DFT results

[HSE06] rhombohedral ScAlN2 [R3m], at a pressure of 6 GPa: calculated bandgap = 4.21 eV
[TPSS] orthorhombic La3YC8 [Immm]: mean density of states in a window of roughly ±0.4 eV centred on EF = 0.326 states/eV per atom
[r2SCAN] tetragonal PbSn4SeTe4 [I4mm], under biaxial strain of +3% in the (100) plane: volume per atom = 33.7 Å3/atom
[LDA] tetragonal Ti3Pt2Ga [P4/mmm]: E_form = -0.81 eV/atom
[PBEsol] rhombohedral Na3ZnF6 [R3], in the Na3HgF6 lattice: lowest zone-center optical phonon frequency (negative if imaginary) = 98.05 1/cm
[rVV10] SrOCl [C2/m], on the lattice of CaOCl: lowest zone-center optical phonon frequency (negative if imaginary) = 87.31 1/cm
[PBEsol] Ba2AgCuAl6 [R-3m]: lowest zone-center optical phonon frequency (negative if imaginary) = -52.79 1/cm
[r2SCAN] tetragonal Si7C [P-4m2], at a pressure of 5 GPa: relative volume change = -4.059 %
[PET-OMat-S (machine-learned potential)] tetragonal HfPd2Mn [I4/mmm] (remark: without LO-TO splitting): top zone-centre optical mode = 192 1/cm
[HSE06+BSE] trigonal FrLi3S2 [P-3m1], under biaxial strain of +1% in the (10-10) plane: binding energy Eb of the lowest-energy direct exciton = 0.936 eV, BSE refractive index at 589 nm = 2.106
[r2SCAN+D3(BJ)] monoclinic Mo3S3Se2Te [Cm], under biaxial strain of -1.5% in the (001) plane: first-shell S bond distance (max.) = 2.406 Å, out-of-plane strain ε⊥ for the (001) orientation = 0.914 %
[HISS] NiAs-type NbS, uniaxial strain ε = +2% along [1-100]: calculated bandgap = 0.00 eV